First-principles data

| Formula | Case | Functional | Remark | Segregation energy from the same sort of site in bulk NiAl (negative if bound) at the most stable site [eV] |
|---|---|---|---|---|
| Σ3 (111) symmetric tilt grain boundary about the [1-10] axis in CsCl-type NiAl, with Ag substituting for Ni | solute coverage 1.76 atoms/nm² | DFT (PBEsol) | not checked against measurements | -0.28 |